DFT results

| Formula | Symmetry | System | Method | Result | measured |
|---|---|---|---|---|---|
| tetragonal Fe8Rh11 | I4/mmm | - | r2SCAN | volume 13.6 Å³ per atom | - |
| tetragonal SrCaO2 | I4_1/amd | - | G0W0 from r²SCAN, before the exciton | theoretical band gap by G0W0, before the exciton 5.98 eV | - |
| monoclinic SnTa2O6 | C2/c | - | r²SCAN+rVV10 | net moment 0.00 μB per atom | - |
| orthorhombic KLi2P | Pmmn | - | LAK | density 1.64 g/cm³; energy above competing phases -24 meV/atom | - |
| orthorhombic Zr3Fe4Ge4 | Immm | double counting: fixed, kelvin: 300 | PBEsol+DMFT at 300 K with a fixed double counting | magnetic ions' share of the states at the poorer edge of the gap by DMFT, taken as 0 if there is no gap or a wide band sets it 0.0 % | - |
| antiperovskite Mg3SbN | - | - | r²SCAN+rVV10 | volume 16.3 Å³ per atom | - |
| rhombohedral LiBaSrPt3 | R3m | - | anisotropic Eliashberg theory in PBEsol | superconducting temperature by anisotropic Eliashberg theory 0.5 K | - |
| orthorhombic YbLuGa4 | Pmmn | - | r2SCAN | shear modulus 45 GPa; Young's modulus 111 GPa | - |
| LiGaO2 | Pna21 | - | evGW0 from r²SCAN | least direct gap by evGW0 6.54 eV | band gap 5.2 eV |
| orthorhombic LuPaIr2 | Amm2 | - | r2SCAN | volume 20.4 Å³ per atom | - |
| orthorhombic ErSCl | Pmmn | - | PBE | density 4.28 g/cm³; energy above competing phases -11 meV/atom | - |
| orthorhombic KSrCl3 | Pnma | - | r2SCAN | density 2.44 g/cm³; energy above competing phases 24 meV/atom; cohesive energy 3.90 eV/atom | - |